monoclinic zirconia, carbon-niobium pair (CO–NbZr), charge -2, spin 1/2, on the O site with 4 Zr at a mean 2.21 Å, about C1 symmetry, nucleus: Zr with 6 O at 2.08 to 2.30 Å and 1 C at 2.15 Å, 3.3 Å from the atom with the most spin
functional: PBEsol on HSE06 geometries
remark: not checked against measurements; the sign means little, as η is near 1
⁹¹Zr nuclear quadrupole coupling constant (NQCC): -19.9 MHz